r2SCAN meta-GGA run on MnFe₃(211) slab [Fm3̄m, #225] finished: E_surf = 2.23 J/m^2
r2SCAN meta-GGA run on Li4Hf2TiS6 [P21/m], (001) surface finished: E_surf = 0.27 J/m^2
r²SCAN+rVV10 run on NaCuTe(100) slab [F4̄3m, #216], same facet, different termination (remark: may be polar) finished: E_surf = 0.94 J/m^2
r2SCAN meta-GGA run on ZrNb₃Mn₆Si₂(011̄1) slab [P3m1, #156] finished: E_surf = 2.31 J/m^2
r2SCAN meta-GGA run on TiNiSi(202̄1) slab [P6̄2m, #189] finished: E_surf = 2.30 J/m^2
r2SCAN meta-GGA run on Fe₃NbO₆(011) slab [Cc, #9] (remark: may be polar) finished: E_surf = 0.81 J/m^2
r2SCAN meta-GGA run on Cs₃SI(201) slab [Pnma, #62] finished: E_surf = 0.14 J/m^2
r2SCAN meta-GGA run on ZnGaAlAs₂S(112̄0) slab [P3m1, #156] finished: E_surf = 0.68 J/m^2
r²SCAN+U run on II-Ni₄Nb₂O₉(102) slab finished: E_surf = 1.39 J/m^2
r2SCAN meta-GGA run on Mn₂TiSi(001) slab [P4/mmm, #123] finished: E_surf = 1.61 J/m^2
r²SCAN+rVV10 run on As₂Te₃(011̄8) slab [R3c, #161] finished: E_surf = 0.26 J/m^2
DFT (PBEsol) run on YNi₂Pd₄(151) slab [Cmmm, #65] finished: E_surf = 1.78 J/m^2
r²SCAN+rVV10 run on Be₂SiSe₄(101) slab [I4̄, #82] (remark: may be polar) finished: E_surf = 0.81 J/m^2
r2SCAN meta-GGA run on Sr₂FeRuO₆(021) slab [C2/m, #12] (remark: may be polar) finished: E_surf = 1.33 J/m^2
r2SCAN meta-GGA run on Ca₂TiReO₆(211̄) slab [P2₁/c, #14] finished: E_surf = 1.47 J/m^2
r2SCAN meta-GGA run on ZrMnAs₂(011̄1) slab [P3̄m1, #164] finished: E_surf = 0.58 J/m^2
r2SCAN meta-GGA run on SrP3 [C2/m], (001) surface finished: E_surf = 0.49 J/m^2
r2SCAN meta-GGA run on MgCr2C [P63/mmc], (0001) surface finished: E_surf = 1.32 J/m^2
r2SCAN meta-GGA run on TiNb3Be2B6 [P6/mmm], (11-21) surface finished: E_surf = 3.21 J/m^2
r²SCAN+rVV10 run on GaSe(120) slab [Pbca, #61] finished: E_surf = 0.52 J/m^2
r2SCAN meta-GGA run on LaYO₃(0001) slab [R3̄, #148] finished: E_surf = 1.03 J/m^2
r2SCAN meta-GGA run on HgNiO₃(101̄1) slab [R3̄c, #167] (remark: perhaps lowered by a distortion) finished: E_surf = 0.83 J/m^2
r2SCAN meta-GGA run on CoB(210) slab [Pnma, #62], spin-paired calculation finished: E_surf = 2.43 J/m^2
r2SCAN meta-GGA run on hexagonal FeGe(101̄3) slab [P6/mmm, #191] finished: E_surf = 1.36 J/m^2